Calculated properties

Co₅HfNiTa (Immm)
functional: r2SCAN meta-GGA
compression modulus: 218 GPa